According to PBEsol+DMFT, ordered Ta0.5Nb0.5Co3 (Pmm2) has a largest local d moment surviving at long times in the paramagnet of 0.467 μB, a highest instantaneous on-site magnetic moment of the d electrons of 1.743 μB and a ratio of the quasiparticle effective mass to the band mass of 1.700.

According to PBEsol+DMFT, Co1 Ge1 Si1 (Pnma) ([010] axis strained uniaxially by -2%) has a largest local d moment surviving at long times in the paramagnet of 0.134 μB, a highest instantaneous on-site magnetic moment of the d electrons of 1.334 μB and a ratio of the quasiparticle effective mass to the band mass of 1.252.

According to PBEsol+DMFT, intermetallic Co3Ni2AgIn2 (R3m) has a largest local d moment surviving at long times in the paramagnet of 1.164 μB, a highest instantaneous on-site magnetic moment of the d electrons of 1.665 μB and a ratio of the quasiparticle effective mass to the band mass of 3.390.

At the PBEsol+DMFT level, N1 O1 V6 (R-3) shows a largest local d moment surviving at long times in the paramagnet of 0.246 μB, a highest instantaneous on-site magnetic moment of the d electrons of 1.874 μB and a ratio of the quasiparticle effective mass to the band mass of 1.359.

According to PBEsol+DMFT, intermetallic MnCo4Pt (P2/m) ([100] axis strained uniaxially by +3%) has a largest local d moment surviving at long times in the paramagnet of 3.252 μB and a highest instantaneous on-site magnetic moment of the d electrons of 3.489 μB.

According to PBEsol+DMFT, the molybdenum silver chloride MoAgCl6 (R-3) ([1-100] axis strained uniaxially by +1%) has a largest local d moment surviving at long times in the paramagnet of 0.942 μB, a highest instantaneous on-site magnetic moment of the d electrons of 1.881 μB and a ratio of the quasiparticle effective mass to the band mass of 1.664.

At the PBEsol+DMFT level, the barium nickel bismuth oxide Ba4NiBiO8 (Cmmm) ([001] axis strained uniaxially by +3%) shows a largest local d moment surviving at long times in the paramagnet of 0.661 μB, a highest instantaneous on-site magnetic moment of the d electrons of 1.319 μB and a ratio of the quasiparticle effective mass to the band mass of 2.800.

At the PBEsol+DMFT level, Ba2 Co1 O2 S2 Zn1 (P3m1) (+3.6% equibiaxial strain in (0001)) shows a largest local d moment surviving at long times in the paramagnet of 2.837 μB and a highest instantaneous on-site magnetic moment of the d electrons of 2.870 μB.

At the PBEsol+DMFT level, NiSeO3 (Pnma) (-1.5% biaxial strain in the (001) plane) (remark: not the ground state) shows a largest local d moment surviving at long times in the paramagnet of 1.885 μB and a highest instantaneous on-site magnetic moment of the d electrons of 1.918 μB.

At the PBEsol+DMFT level, the niobium chromium aluminum carbide NbCr3Al2C2 (P3m1) shows a largest local d moment surviving at long times in the paramagnet of 0.482 μB, a highest instantaneous on-site magnetic moment of the d electrons of 1.978 μB and a ratio of the quasiparticle effective mass to the band mass of 1.348.

At the PBEsol+DMFT level, intermetallic Co8Pt (I4/mmm) ([110] axis strained uniaxially by +0.5%) shows a largest local d moment surviving at long times in the paramagnet of 0.759 μB, a highest instantaneous on-site magnetic moment of the d electrons of 1.622 μB and a ratio of the quasiparticle effective mass to the band mass of 2.179.

At the PBEsol+DMFT level, intermetallic RuNi5Cu2 (P-6m2) (under 10 GPa) (remark: doubtful: differences from other cells or methods may come from unequal k-meshes, smearings or other settings) shows a largest local d moment surviving at long times in the paramagnet of 0.321 μB, a highest instantaneous on-site magnetic moment of the d electrons of 1.572 μB and a ratio of the quasiparticle effective mass to the band mass of 2.131.

According to PBEsol+DMFT, MgCoZn4O6 (P3) has a largest local d moment surviving at long times in the paramagnet of 2.858 μB and a highest instantaneous on-site magnetic moment of the d electrons of 2.882 μB.

According to PBEsol+DMFT, ordered MoVS0.5Te3.5 (P3m1) has a largest local d moment surviving at long times in the paramagnet of 0.752 μB, a highest instantaneous on-site magnetic moment of the d electrons of 1.994 μB and a ratio of the quasiparticle effective mass to the band mass of 1.641.

At the PBEsol+DMFT level, Br4 Cl2 Ru1 Tl2 (C2/m) (-1.5% equibiaxial strain in (010)) shows a largest local d moment surviving at long times in the paramagnet of 1.695 μB and a highest instantaneous on-site magnetic moment of the d electrons of 2.103 μB.

At the PBEsol+DMFT level, intermetallic Fe3Co3Pt2 (Pmm2) shows a largest local d moment surviving at long times in the paramagnet of 2.483 μB and a highest instantaneous on-site magnetic moment of the d electrons of 2.744 μB.